DFT results

*CH₃CH₂CHC → *CH₃CHCHC + *H over Rh(100) by rev-vdW-DF2 (remark: not checked against measurements) → reaction energy (each species adsorbed separately) -0.16 eV
surface reaction ZrHCl₃* + H* → ZrCl₃* + H₂* on D0₂₃-structured ZrAl₃(110) terminated by Al by r²SCAN+rVV10//rev-vdW-DF2 (remark: this method puts whole depositions too far uphill) → reaction energy (each species adsorbed separately) 1.20 eV